DFT results

a-InGaZnO (In:Ga:Zn = 4:1:1), Zn atom (neighbours O at 2.03, 2.06, 2.11 and 2.12 Å; H at 1.77 Å; nearest metal In at 2.99 Å; 1.77 Å from the defect) at interstitial H (charge -1; as H on metal; nearest metals Zn at 1.8 Å, In at 1.8 Å, In at 2.8 Å, Ga at 2.9 Å and In at 3.0 Å) by DFT-r2SCAN (remark: not checked against measurements; a learned potential made the glass; usually not the lowest form at this charge; without the cell's charged background, about 0.2 eV higher per unit of positive charge; with the core hole its sign may differ) => initial-state Zn 1s core-level shift (CLS) from the mean Zn binding energy in the defect-free film 0.13 eV, initial-state zinc 1s core-electron binding energy minus that of the same atom without the defect 0.07 eV
InGaZnO₄ (amorphous), Zn atom (bonded to 4 O; 3.10 Å from the defect) at interstitial H (charge -1; as a hydroxyl; nearest metals Zn at 2.2 Å, Zn at 2.4 Å, In at 2.8 Å, Ga at 2.9 Å and Zn at 3.1 Å) by DFT-r2SCAN (remark: not checked against measurements; a learned potential made the glass; metals trap two of the electrons, and in HSE06 such forms are almost never as stable as charge +1; includes a lasting rearrangement of the glass; without the cell's charged background, about 0.2 eV higher per unit of positive charge; with the core hole its sign may differ) => initial-state Zn 1s core-level shift (CLS) from the mean Zn binding energy in the defect-free film 0.33 eV, initial-state zinc 1s core-electron binding energy minus that of the same atom without the defect 0.12 eV
a-InGaZnO (In:Ga:Zn = 1:1:2), Zn atom (bonded to 4 O; 3.88 Å from the defect) at an O vacancy holding one H (charge +1; as H on metal; the missing O was bonded to 3 In and 1 Zn; nearest metals Zn at 1.9 Å, In at 2.2 Å, In at 2.3 Å, In at 2.7 Å and Zn at 3.6 Å) by DFT-r2SCAN (remark: not checked against measurements; a learned potential made the glass; includes a lasting rearrangement of the glass; without the cell's charged background, about 0.2 eV higher per unit of positive charge; with the core hole its sign may differ) => initial-state Zn 1s core-level shift (CLS) from the mean Zn binding energy in the defect-free film 0.16 eV, initial-state zinc 1s core-electron binding energy minus that of the same atom without the defect 0.11 eV
a-In-Zn-O (cation ratio In:Zn = 1:3), Zn atom (bonded to 4 O; 3.67 Å from the defect) at interstitial H (charge -1; as H on metal; nearest metals Zn at 1.8 Å, Zn at 1.9 Å, In at 2.1 Å, Zn at 2.9 Å and Zn at 3.0 Å) by DFT-r2SCAN (remark: not checked against measurements; a learned potential made the glass; usually not the lowest form at this charge; without the cell's charged background, about 0.2 eV higher per unit of positive charge; with the core hole its sign may differ) => initial-state Zn 1s core-level shift (CLS) from the mean Zn binding energy in the defect-free film 0.12 eV, initial-state zinc 1s core-electron binding energy minus that of the same atom without the defect 0.04 eV